Computed values

With r2SCAN meta-GGA, we obtain for orthorhombic Sc6MgAg5 (space group Immm) a formation energy of -0.22 eV/atom.